Simulation summary

Ba2InSe4 (P21/m) by HSE => calculated band gap 0.00 eV
monoclinic Ca3La2Rh2 (C2/m, No. 12) by r²SCAN => stiffness matrix element C44 17.8 GPa, stiffness matrix element C55 14.9 GPa, stiffness matrix element C66 17.4 GPa, stiffness matrix element C15 -2.5 GPa, stiffness matrix element C25 -2.7 GPa, stiffness matrix element C35 -0.7 GPa